Q: What does r2SCAN+rVV10 give for ZrCdBr6 (#163)?
A: The electron effective mass for density of states calculations is 6.9 m_0, the effective density of states at the conduction band edge at room temperature is 4.5e+20 cm^-3, the energy separation between the two lowest conduction bands is 0.00 eV, the hole mass is 3.4 m_0, the hole density-of-states effective mass is 12 m_0 and the effective density of states in the valence band at room temperature is 1e+21 cm^-3.

Q: What does r²SCAN give for arsenopyrite-type rhodium diantimonide?
A: The mean Bader effective charge QB of Rh is -0.58 e and the mean Bader effective charge QB of Sb is 0.29 e.